First-principles data

DFT-r2SCAN run on delta-aluminum oxyhydroxide (Pmn2₁, No. 31) finished: magnetic moment = 0.00 μB/atom
r²SCAN+rVV10 run on tetragonal Hf₂Pd (I4/mmm, No. 139) finished: magnetic moment = 0.00 μB/atom
HSEsol run on InAsO3 (Pnma) finished: magnetic moment = 0.00 μB/atom
r²SCAN+rVV10 run on monoclinic GeNbTe₆ (Pm, No. 6) finished: magnetic moment = 0.00 μB/atom
r²SCANh run on K3V5O14 (P31m) finished: magnetic moment = 0.00 μB/atom
DFT-r2SCAN run on orthorhombic ErMg₅Rh₆ (Cmmm, No. 65) (remark: 4f moments left out) finished: magnetic moment = 0.00 μB/atom
DFT-r2SCAN run on tetragonal La₄Cu (I4/m, No. 87) finished: magnetic moment = 0.00 μB/atom
DFT-r2SCAN run on orthorhombic Sc₂SnSb (Cmcm, No. 63) finished: magnetic moment = 0.00 μB/atom
r²SCAN+rVV10 run on SrCaMgAs2 (Cmc21) finished: magnetic moment = 0.00 μB/atom
r²SCAN+rVV10 run on monoclinic Nb₅Se₈ (C2/m, No. 12) finished: magnetic moment = 0.00 μB/atom
r²SCAN+rVV10 run on arsenopyrite (iron arsenic sulfide) finished: magnetic moment = 0.00 μB/atom
r²SCAN+U run on monoclinic sodium tantalate (C2/m, No. 12) finished: magnetic moment = 0.00 μB/atom
r²SCANh run on trigonal Ca₃Ga₃SbSi₂O₁₄ (P321, No. 150) finished: magnetic moment = 0.00 μB/atom
HSEsol run on monoclinic Cd₂Zn₂Te₃Se (C2, No. 5) finished: magnetic moment = 0.00 μB/atom
DFT-r2SCAN run on orthorhombic TaSi (Pnma, No. 62) finished: magnetic moment = 0.00 μB/atom
DFT-r2SCAN run on Na4Bi2O5 (P-1) finished: magnetic moment = 0.00 μB/atom
DFT-HSE06 run on orthorhombic ZrTi₂N₄ (Pnma, No. 62) finished: magnetic moment = 0.00 μB/atom
r²SCAN+U run on BaBi3Fe3TiO12 (R3) finished: magnetic moment = 0.00 μB/atom
DFT-r2SCAN run on rhombohedral AuCrS₂ (R3̄m, No. 166) finished: magnetic moment = 0.00 μB/atom
DFT-r2SCAN run on monoclinic KAgHfTe₃ (P2₁/m, No. 11) finished: magnetic moment = 0.00 μB/atom
DFT-r2SCAN run on half-Heusler FeNiSb finished: magnetic moment = 0.00 μB/atom [expt.: saturation moment per atom = 0.787 μB (C1_b half-Heusler)]
DFT-r2SCAN run on tetragonal MnAl₂Si (P4₂nm, No. 102) finished: magnetic moment = 0.00 μB/atom
HSE06+D3 run on monoclinic PdSe₂O₅ (C2/c, No. 15) finished: magnetic moment = 0.00 μB/atom
DFT-r2SCAN run on Zn5SeS4 (I-4m2) finished: magnetic moment = 0.00 μB/atom
r²SCAN+U run on CrVMoO7 (P-1) finished: magnetic moment = 0.00 μB/atom
DFT-r2SCAN run on BaLaPb6 (P4/mmm) finished: magnetic moment = 0.00 μB/atom
DFT-r2SCAN run on Y2Se2S (Immm) finished: magnetic moment = 0.00 μB/atom
r²SCAN+rVV10 run on K2SnSe3 (P-1) finished: magnetic moment = 0.00 μB/atom
DFT-r2SCAN run on HfAs (Fm-3m) finished: magnetic moment = 0.00 μB/atom
DFT-r2SCAN run on BaAgIn2Sn (I4mm) finished: magnetic moment = 0.00 μB/atom
DFT-r2SCAN run on hexagonal Ti₂CdN (P6₃/mmc, No. 194) finished: magnetic moment = 0.00 μB/atom
DFT-r2SCAN run on rhombohedral SrGa₂As₂O₇ (R32, No. 155) finished: magnetic moment = 0.00 μB/atom